Computed values

Within r²SCAN with HSE06 band edges, interstitial Zn in CdZn4S5 (space group P3m1) (remark: further charges may be stable) is found to have a unpaired electrons (charge +2) of 0.00, a unpaired electrons (charge +1) of 1 and a unpaired electrons (charge 0) of 0.00. La incorporated on the Ba sublattice in Ba3Lu4O9 (space group R32) (Wyckoff position 3a (0, 0, 0)) was studied in r²SCAN with HSE06 band edges (remark: The perfect crystal gains by a distortion that a defect or a carrier set off in another calculation, so it is probably unstable at 0 K, and these numbers are for the undistorted form), where its unpaired electrons (charge +1) equals 0.00 and its unpaired electrons (charge 0) equals 1. Within r²SCAN+rVV10 with HSE06 band edges, Sb incorporated on the Sn sublattice in AgCuZnSnTe4 (space group I-4) is found to have a unpaired electrons (charge +1) of 0.00 and a unpaired electrons (charge 0) of 1. Within r²SCAN+rVV10 with HSE06 band edges, Cl incorporated on the O sublattice in CuAsO4 (space group C2/m) (on the 4i (0.15, 0, 0.59) site) (remark: further charges may be stable) is found to have a unpaired electrons (charge +1) of 0.00 and a unpaired electrons (charge 0) of 1. Al incorporated on the Si sublattice in chalcopyrite beryllium silicon nitride was studied in r²SCAN with HSE06 band edges (remark: further charges may be stable), where its unpaired electrons (charge 0) equals 1 and its unpaired electrons (charge -1) equals 0.00. In on the S site in CuAu-ordered copper indium sulfide was studied in r²SCAN with HSE06 band edges, where its unpaired electrons (charge +1) equals 0.00 and its unpaired electrons (charge 0) equals 1. Fe on Cu's site in SrCu2O4 (space group I41/a) was studied in r²SCAN with HSE06 band edges (remark: further charges may be stable), where its unpaired electrons (charge +1) equals 4. Within r²SCAN with HSE06 band edges, Mn incorporated on the Hf sublattice in Mg2HfO4 (space group C2/m) (remark: further charges may be stable) is found to have a unpaired electrons (charge 0) of 3, a unpaired electrons (charge -1) of 4 and a unpaired electrons (charge -2) of 5. A Mg vacancy defect in SrLaMgTaO6 (space group Pc) was studied in r²SCAN with HSE06 band edges, where its unpaired electrons (charge +4) equals 0.00, its unpaired electrons (charge +3) equals 1, its unpaired electrons (charge +2) equals 0.00, its unpaired electrons (charge -1) equals 1 and its unpaired electrons (charge -2) equals 0.00. Ge vacancy in Cu2HgGeSeS3 (space group Cm) was studied in r²SCAN with HSE06 band edges, where its unpaired electrons (charge +2) equals 0.00, its unpaired electrons (charge 0) equals 0.00, its unpaired electrons (charge -1) equals 1 and its unpaired electrons (charge -2) equals 0.00. Interstitial H in Cu2HfTe3 (space group C2/m) was studied in r²SCAN with HSE06 band edges, where its unpaired electrons (charge +1) equals 0.00, its unpaired electrons (charge 0) equals 1 and its unpaired electrons (charge -1) equals 0.00. La incorporated on the Sr sublattice in Sr2BiV3O11 (space group P-1) (on the 2i (0.15, 0.25, 0.48) site) was studied in r²SCAN with HSE06 band edges (remark: further charges may be stable), where its unpaired electrons (charge +1) equals 0.00 and its unpaired electrons (charge 0) equals 1.